First-principles data

MoCl₅ on unpassivated GaN(101̄0) (intact molecule, surface coverage 1.01 nm^-2) was studied in r2SCAN+rVV10 (remark: partly dissociated, with a bond stretched by over 18%; at best metastable, as a reacted form is lower in r2SCAN+rVV10), where its d_min(Cl_ads-Ga_surf) equals 2.25 Å, its d_min(Mo_ads-N_surf) equals 2.24 Å and its maximum change in Mo–Cl bond length upon adsorption equals 0.438 Å.